Calculated properties

When AgSe3 (No. 229) is calculated with r2SCAN meta-GGA, the volume is 21.2 Å^3/atom.
When Mn2NiZn (P4/mmm) is calculated with PET-OMat-S (machine-learned potential), the volume is 13.1 Å^3/atom.